Calculated properties

DD-PBE0 on HSE06 geometries run on MgO (Fm-3m), N on O's site next to a vacancy of Mg, charge 0, spin 1/2, about Cs symmetry, nucleus: Mg with 5 O at 1.96 to 2.14 Å and 1 N at 2.10 Å, 2.1 Å from the atom with the most spin (remark: this charge is never the stable one) finished: ²⁵Mg quadrupolar coupling constant C_Q = -5.98 MHz, Voronoi atomic spin population ρ = 0.031 electrons
PBEsol on HSE06 geometries run on β-Si3N4, silicon-site magnesium neighboring silicon-site hafnium, charge -1, spin 1/2, about Cs symmetry, nucleus: Mg with 4 N at 1.90 to 2.01 Å, part of the defect, 2.01 Å from the atom with the most spin (remark: the sign means little, as η is near 1) finished: ²⁵Mg quadrupolar coupling constant C_Q = 12.1 MHz